First-principles data

According to HISS, C on Si's site near the interface of nitrided SiO2 on the polar faces of 4H-SiC (0.9 Å into the amorphous SiO2 from interface 2, the C face, (000-1), of 4H-SiC against nitrided SiO2, at a site bonded to 1 C + 3 O, Fermi level at the VBM of 4H-SiC, against graphite and Si) (remark: one site in one model; includes a wider rearrangement of the stack; its depth differs with its charge; not checked against measurements) has a ΔEf, charge state -2 of 13.13 eV. According to HSE06 (relaxed in HSE06), an O vacancy holding one H in amorphous In-Si-Zn oxide (In:Si:Zn = 3:1:2) (mean over sites, Fermi level at the conduction band minimum, against ½O2 and ½H2) (remark: a learned potential made the glass; not checked against measurements) has a ΔEf (charge +1) of 2.99 eV. At the hybrid DFT (HSE06) level, Si-on-Al substitutional defect near the amorphous Al2O3/amorphous InGaZn4O7 heterointerface (0.8 Å into the amorphous Al2O3 from interface 1, at a site bonded to 4 O, Fermi level at the VBM of amorphous InGaZn4O7, against Si and fcc Al) (remark: one site in one model; a hybrid's energy for a metal is a doubtful reference; not checked against measurements) shows a ΔEf, charge state +1 of -1.89 eV. At the r²SCAN+rVV10//rev-vdW-DF2 level, CH2C(O)O adsorbed on Rh(100) (remark: the same calculation in rev-vdW-DF2 missed its lab check) shows a ΔE_form with CH4, H2O and H2 gases as the energy reference of 1.85 eV. According to DFT (r2SCAN), an O vacancy near the interface of HfO2/SiO2 on Si(001) (model 2) (1.6 Å into the amorphous SiO2 from interface 3, the second interface of SiO2 with HfO2, at a site bonded to 1 Hf + 2 Si, Fermi level at the VBM of Si, against O2 molecules) (remark: one site in one model; not checked against measurements) has a ΔEf, charge state +1 of 7.90 eV and a ΔEf, charge state 0 of 5.94 eV. According to rev-vdW-DF2, a single H atom bound to the Al/Rh-terminated RhAl(110) slab already bearing 8.9 O adatoms per nm² (1.01 nm² surface supercell) (remark: this method missed its lab check on clean surfaces; the surface itself rearranges; may include a further rebuilding of the surface) has a formation energy referenced to gas-phase H2 of -0.27 eV and a weakening of adsorption relative to the clean surface (positive if weaker) of 0.22 eV. According to rev-vdW-DF2, SiH3SiH2 on NiSi(111) with mixed Ni/Si termination and an iPr-amd precoverage of 1.3 per nm² (1.54 nm² cell, iPr-amd: N,N'-diisopropylacetamidinate) (remark: this method missed its lab check on clean surfaces) has a formation energy referenced to gas-phase SiH4 and H2 of -1.06 eV. According to r²SCAN+rVV10//rev-vdW-DF2, O adatom on Mo(321) precovered with 10.8 O atoms per nm² (1.67 nm² surface supercell) (remark: the same calculation in rev-vdW-DF2 missed its lab check on clean surfaces) has a formation energy referenced to gas-phase H2O and H2 of -1.28 eV.